First-principles data

[PET-OMat-S (machine-learned potential)] Co10MnCa (space group P6/mmm, No. 191): energy of formation = 0.18 eV/atom
[PET-MAD-S 1.6+D3(BJ) (machine-learned potential)] In6SbAs5 (space group P3m1): energy of formation = -0.33 eV/atom